Calculated properties

At the vdW-DF-cx level, Zr2Ru (I4/mmm) shows a ΔH$_f$ of -0.41 eV/atom. According to r2SCAN, Cu$_2$SiS$_2$Te (No. 44) (4 GPa) has a lowest zone-center optical phonon frequency (negative if imaginary) of 68.12 cm⁻¹. At the PET-OMat-S (machine-learned potential) level, Ba$_2$Pt$_2$Zn (No. 71) shows a ΔH$_f$ of -0.66 eV/atom. At the LDA level, tau-MnAl (uniaxial [100] strain of +1%) shows a volume of 12.2 Å³/atom. According to r2SCAN, ordered Na$_{0.5}$Li$_{1.5}$SrS$_2$ (No. 8) has a volume of 21.6 Å³/atom. According to r2SCAN, K2RuO2F (P-3m1) has a calculated band-gap energy of 0.00 eV. According to PBEsol, Sr$_2$CuPdAl$_6$ (No. 38) has a density of states within about 0.4 eV of the Fermi energy of 0.419 states/eV per atom, an ω$_{max}$(Γ) of the simulation cell of 317.8 cm⁻¹ and an energy relative to the composition-weighted average of SrPdAl$_3$ and SrCuAl$_3$ in their I4mm forms of -1.197 meV per atom. According to PET-OMAD-S (machine-learned potential), ScNi5 (F-43m) (-0.8% biaxial strain in the (111) plane) (remark: without LO-TO splitting) has a highest Γ-point phonon frequency of 423 cm⁻¹.